Simulation summary

## post-reaction complex for the gas-phase ligand metathesis RhCl3 + BBr3 → RhBrCl2 + BBr2Cl, spin multiplicity 1
ωB97X-D3(BJ) results
B-Cl bond distance (bond that forms during the reaction): 1.75 Å
MBO(B–Cl) for the bond formed during the reaction: 1.31